First-principles data

rMS-RPBEl gives a neutral Ar interstitial defect in PdSb4Si2Ti8 [C2] (30-atom simulation cell) a DOS within ~0.4 eV of E_F of 0.771 states/eV per atom.
HSE06 gives a La-for-Ca substitution in Al3Ca2Rh [R-3m] (1 out of 8) a DOS within ~0.4 eV of E_F of 0.411 states/eV per atom.
PBEsol predicts that Hf5MoSi4 [P4/m] has a DOS within ~0.4 eV of E_F of 0.463 states/eV per atom.
r2SCAN gives P substituting for N (site 4 of 5) in Al2B5N5As2 [R3m] (5% P) a DOS within ~0.4 eV of E_F of 0.071 states/eV per atom.
BEEF-vdW gives Al4IrPd3 [R3] a DOS within ~0.4 eV of E_F of 0.384 states/eV per atom.
HSE06 predicts that V5Ru6Si [Cmmm] has a DOS within ~0.4 eV of E_F of 0.734 states/eV per atom.
PBEsol gives a neutral O interstitial in SrPtIn4 [P21/m] (24-atom cell) a DOS within ~0.4 eV of E_F of 0.358 states/eV per atom.
r2SCAN predicts that a Si-for-Au substitution in Au2Ti [I4/mmm] (1 out of 18) has a DOS within ~0.4 eV of E_F of 0.537 states/eV per atom, a spin polarization near E_F of 31.35 %, a net spin magnetisation per cell of 5.97 μ_B and a largest single-site spin moment (m_max) of 0.820 μ_B.
HSE06 predicts that a neutral vacant Hf site (3-fold site) in Hf3N2Sn [P6_3/mmc] (36-atom simulation cell) has a DOS within ~0.4 eV of E_F of 0.289 states/eV per atom.
LDA gives Sn substituting for Au in CuAuO2 [I4122] (1 in 8) a DOS within ~0.4 eV of E_F of 0.467 states/eV per atom.
HSE06 predicts that a Pd-for-Ni substitution in NiSi [Pmmn] (1 out of 16) has a DOS within ~0.4 eV of E_F of 0.207 states/eV per atom.
PBEsol predicts that a neutral Al-on-Rh antisite in Hf3Rh2PdAl3 [P31m] (27-atom cell) has a DOS within ~0.4 eV of E_F of 0.431 states/eV per atom.
HSE06 gives a Ti-for-Hf substitution in HfNiRuZn [Pmmm] (x_Ti = 25%) a DOS within ~0.4 eV of E_F of 0.183 states/eV per atom.
AM05 predicts that N3Ti4Zn [P6_3/mmc] has a DOS within ~0.4 eV of E_F of 0.472 states/eV per atom.
r2SCAN gives a Bi-for-As substitution in As2HgRa2 [P4/mbm] (1 out of 12) a DOS within ~0.4 eV of E_F of 0.371 states/eV per atom.
HSE06 gives Cd substituting for Sb in Ti10Al3Sb3 [P-62m] (1 in 6) a DOS within ~0.4 eV of E_F of 0.489 states/eV per atom.
HSE06 gives an Al-for-Sn substitution in RhSn2 [Fm-3m] (1 out of 16) a DOS within ~0.4 eV of E_F of 0.342 states/eV per atom.
PBEsol gives a neutral vacant O site (site 1 of 3) in CO5Ti4 [P-1] (30-atom simulation cell) a DOS within ~0.4 eV of E_F of 0.380 states/eV per atom.
optB88-vdW predicts that a Na-for-Zr substitution in CdI2-type Te2Zr (1 out of 9) has a DOS within ~0.4 eV of E_F of 0.390 states/eV per atom.
r2SCAN predicts that neutral antisite Pt on the Au sublattice in AuInPt6 [P4/mmm] (32-atom simulation cell) has a DOS within ~0.4 eV of E_F of 0.864 states/eV per atom.
PBEsol gives AlMn3Nb2 [P6_3/mmc] a DOS within ~0.4 eV of E_F of 1.166 states/eV per atom, a spin polarization near E_F of 40.04 %, a G_VRH of 61.84 GPa, a polycrystalline Young's modulus (Hill) of 169.6 GPa, a C11 of 291.7 GPa and a C12 of 222.6 GPa.
HSE06 predicts that a N-for-S substitution (site 1 of 2) in CS3Y4 [I4/mmm] (1 out of 12) has a DOS within ~0.4 eV of E_F of 0.227 states/eV per atom.
HSE06 gives neutral antisite Ge on the Au sublattice (site 4 of 7) in Au14CuGe [Amm2] (32-atom simulation cell) a DOS within ~0.4 eV of E_F of 0.267 states/eV per atom.
PBEsol predicts that neutral antisite Ga on the Rh sublattice in Ga5Rh2 [P-1] (28-atom simulation cell) has a DOS within ~0.4 eV of E_F of 0.290 states/eV per atom.
N12 predicts that a neutral vacant Mn site (4-fold site) in cubic quadruple perovskite CdMn7O12 (40-atom simulation cell) has a DOS within ~0.4 eV of E_F of 0.468 states/eV per atom, a spin polarization near E_F of -24.50 %, a net spin magnetisation per cell of 44.56 μ_B and a largest single-site spin moment (m_max) of 3.614 μ_B.
PBEsol predicts that D019 Ti3Sn [P63/mmc] has a DOS within ~0.4 eV of E_F of 1.201 states/eV per atom.
HSE06 gives a neutral La-on-Al antisite (6-fold site) in LaY2Cu2Al7 [C2/m] (36-atom cell) a DOS within ~0.4 eV of E_F of 0.351 states/eV per atom.
LAK predicts that AlIr3Rh3Ti [Fmmm] has a DOS within ~0.4 eV of E_F of 0.742 states/eV per atom.
HISS predicts that Au5AgSb [P4/mmm] has a DOS within ~0.4 eV of E_F of 0.292 states/eV per atom.
PBEsol predicts that Hf5W4 [I4/mmm] has a DOS within ~0.4 eV of E_F of 1.100 states/eV per atom.
HISS gives Pt3Al [I4/mcm] a DOS within ~0.4 eV of E_F of 0.368 states/eV per atom.
vdW-DF-C09 gives an Ir-for-Rh substitution (next to 1 P) in ordered RhNiAs0.5P0.5 [P4mm] (1 out of 8) a DOS within ~0.4 eV of E_F of 0.250 states/eV per atom.